Y$_2$Si$_2$O$_7$ with an amorphous structure, reaction Y-O + NH3 → Y-NH2 + H-O of one molecule with one Y-O bond, at one 2.39 Å bond picked for a low transition state, with the attacked Y bonded to 8 O, and the leaving O to 1 Si and 2 Y at angles of 92° and 112° to the bond, with the molecule beside it, before it reacts; r²SCAN+rVV10 (remark: a learned potential made the glass; other bonds change too); Y···O separation of the attacked centre and the leaving atom: 2.81 angstrom; r(Y_attacked–N_molecule): 2.51 angstrom; distance between the attacking molecule's nitrogen and the transferring hydrogen: 1.02 angstrom; leaving O–transferred H separation: 2.01 angstrom